Computed values

SrCaMgPAs (Cmc2_1, orthorhombic), +2.4% (100) biaxial strain; HSE06; longest distance from Mg to its first shell of neighbours 2.797 Å; strain normal to the (100) plane -1.232 %